Simulation summary

We ran DFT (LDA) on the calcium magnesium telluride CaMgTe2 (R-3m) and found that its volume is 27.4 A^3/atom.
When Cu4AlGaS6 (Cm) (+1.2% biaxial strain in the (001) plane) is calculated with DFT-HSE06, the volume is 18.7 A^3/atom.